DFT results

Q: What does r2SCAN give for Cl5Fr2Li3 (C2/m) (remark: without LO-TO splitting)?
A: The maximum zone-center phonon frequency (no LO-TO splitting) is 387 cm⁻¹.

Q: What does rVV10 give for SSe3TaW (P3m1)?
A: The enthalpy of formation is -0.70 eV atom⁻¹.

Task: estimate the rVV10 result for Cd2SSe (C2/m) (remark: doubtful: it includes the strain energy of another functional's geometry).
Answer: enthalpy of formation -0.53 eV atom⁻¹

Task: estimate the HSE06 result for AsIn4P3 (Pm-3m) (ε_[110] = -1%, uniaxial) (remark: without LO-TO splitting).
Answer: maximum zone-center phonon frequency (no LO-TO splitting) 260 cm⁻¹

Q: What does DD-r2SCANH give for Ba2O3Sr (Immm) (+3% strain along [010], no Poisson relaxation)?
A: The calculated Eg^dir is 4.890 eV.

Q: What does r2SCAN give for Br4LiNi (I-4)?
A: The highest spin magnetic moment among all atomic sites is 1.704 μ_B.

Q: What does ωB97X give for LiPZn (F-43m) (under 6 GPa)?
A: The calculated Eg^dir is 7.675 eV.

Task: estimate the PBEsol+D3 result for Zn2Cd3In2S8 (F222).
Answer: calculated electronic band gap 1.19 eV

Task: estimate the LDA result for CaF2-type Al2Pt.
Answer: density of electronic states g(E) within roughly 0.2 eV on either side of the Fermi level 0.390 states/eV per atom and Fermi velocity averaged over the Fermi surface 9.981 10⁵ m/s

Task: estimate the LDA result for Ti2NiAu (P4mm).
Answer: C13 155.9 GPa, C33 242.8 GPa, C44 106.4 GPa, Poisson's ratio (Voigt–Reuss–Hill average) 0.325, polycrystalline longitudinal elastic wave velocity vl 5.265 km s⁻¹ and transverse wave speed cT in a polycrystalline solid 2.679 km s⁻¹

Q: What does HSE06 give for RuCoAl (Cmcm) (+1.6% biaxial strain in the (001) plane)?
A: The net magnetization is 0.96 Bohr magnetons per atom.

Q: What does MN15-L give for Cu3Au-type Pt3V?
A: The density of electronic states g(E) within roughly 0.2 eV on either side of the Fermi level is 1.010 states/eV per atom, the Fermi velocity averaged over the Fermi surface is 2.939 10⁵ m/s, the spin polarization around the Fermi energy is 68.25 % and the highest spin magnetic moment among all atomic sites is 2.048 μ_B.
Measurements on Pt3V (phase not stated) find an ordered moment of 1 μB (for V, 1.7 K, atomically ordered).

Task: estimate the LDA result for 4H-SnS2 (P63mc) (+4.5% biaxial strain in the (0001) plane).
Answer: V/N 22.6 Å³ per atom

Task: estimate the HSE06 result for B20 AlPt (-0.8% equibiaxial strain in (111)).
Answer: density of electronic states g(E) within roughly 0.2 eV on either side of the Fermi level 0.151 states/eV per atom, ΔE vs. the undeformed cell 1.911 meV atom⁻¹ and ⟨σ∥⟩ (tension positive) -2.702 GPa

Q: What does HSE06 give for SeSnZn (P3m1)?
A: The enthalpy of formation is -0.17 eV atom⁻¹.

Q: What does r2SCAN give for K2Li2SeTe (P4mm)?
A: The enthalpy of formation is -1.34 eV atom⁻¹.